Computed values

ZrSrGeO$_{5}$ (C2/c, No. 15) / DFT-r2SCAN / electronic permittivity by r2SCAN 3.61